Calculated properties

optB88-vdW//rev-vdW-DF2 run on the reaction CH3CH2I* → CH3CHI* + H* on Ir(111) precovered with 1.9 hfac per nm², 1.61 nm² cell, hfac: hexafluoroacetylacetonate (remark: the same calculation in rev-vdW-DF2 missed its lab check on clean surfaces' barriers; any barrier to entering the layer is left out) finished: TS energy vs. gas-phase reactant = -0.49 eV